Computed values

Within PBEsol, the band of the P-H stretch of PH2 bonded to Si (2 modes per cell) at the reacting site after the step PH3(g) → PH2* + H* (at the two atoms of one dimer (bare Si and bare Ge)) on clean Si(001)-2×1 (2.4 nm² cell) (remark: not checked against measurements; the product may have lower forms; rough, from few k-points) is found to have an IIR per cell (in-plane, x + y) of 16 km/mol.
The band of the Si-N stretch of NH2 bonded to Si (mixed with the motion of the slab's own bonds; one mode per cell) at the reacting site after the step N-H* + Hf(NEtMe)4 → N-Hf(NEtMe)3* + HNEtMe on low-cristobalite SiO2(101) (NH2 coverage: 4.9 nm⁻²) (cell area 1.6 nm²) was studied in rev-vdW-DF2 (remark: not checked against measurements; one of several forms of this termination; the product may have lower forms), where its IR intensity per cell with the field normal to the surface equals 5.2 km/mol.